First-principles data

HSE06 hybrid DFT gives UPb₂TeO₈ (space group P2₁/c) a theoretical minimum direct band gap of 3.682 eV. HSE06 hybrid DFT predicts that the (0 0 1) facet of ordered Mg₀.₂Cd₀.₈O (space group I4/mmm) (11.5 Å film) has a theoretical minimum direct band gap of 2.377 eV. MS0 predicts that HfMo₂O₈ (space group P3̄m1) has a theoretical minimum direct band gap of 3.694 eV. GW (G0W0 from r2SCAN) predicts that the (0 0 1) facet of IrAsTe (space group P2₁/c) (12.4 Å film) has a theoretical minimum direct band gap of 0.708 eV.